DFT results

At the DFT (r2SCAN) level, Hg5SSeTe3 (R3m) (+2% uniaxial strain along [0001]) shows a unit cell dimension a of 4.480 Å, a unit-cell parameter c of 56.29 Å, a mass density of 7.622 g/cc, a ⟨d_NN⟩ of 2.718 Å, a minimum distance from S to its nearest neighbors of 2.562 Å and a maximum first-shell bond length around sulfur of 2.689 Å. At the PET-OMat-S (machine-learned potential) level, Zr₂TaNbGe₂ (Immm) shows a polycrystalline shear modulus in the Voigt-Reuss-Hill approximation of 63.25 GPa, a polycrystalline Young's modulus (Hill) of 165.9 GPa, a polycrystalline Poisson's ratio ν (Hill average) of 0.312, a polycrystalline longitudinal sound velocity of 5.112 km s⁻¹, a S-wave velocity of the polycrystalline material of 2.673 km s⁻¹ and an elastic Debye temperature θ_D of 334.8 K.